At the LDA level, cubic GeTe (Fm-3m) (remark: doubtful: the gap is so narrow that the bands may be crossed or inverted) shows a calculated Eg of 0.13 eV. Experiment gives GeTe (R3m) an optical gap of 0.8 eV (crystalline, approximate absorption edge, probably Burstein-shifted above the true gap). According to r2SCAN, InGa5N6 (P3m1) has a calculated Eg of 1.15 eV. According to LDA, bismuth orthotantalate (BiTaO4) (Cmmm) has a calculated Eg of 1.69 eV. As measured, BiTaO4 (phase not stated) has a band gap of 2.7 eV. At the PBE level, YAlO3 (R-3c) (+0.75% biaxial strain in the (0001) plane) shows a calculated Eg of 5.06 eV.